| Formula | System | Method | Remark | Er–Ge distance for the 2 nearest Ge atoms among the neighbors of Er and of its initial site [Å] | Er–Ge stretching force constant for the 2 nearest Ge atoms among the neighbors of Er and of its initial site [eV/Å²] | Er–Ge distance (3rd to 4th nearest Ge among the neighbors of Er and of its initial site) [Å] | Er–Ge stretching force constant for the 3rd to 4th nearest Ge among the neighbors of Er and of its initial site [eV/Å²] |
|---|---|---|---|---|---|---|---|
| zinc-blende GeSi | silicon-site erbium (Er_Si), ordered supercell, defect charge +1, Er displaced from the lattice site after relaxation | HSE06 | rough, as its electronic state depends on the k-points | 2.69 | 6.3 | 2.83 | 5.1 |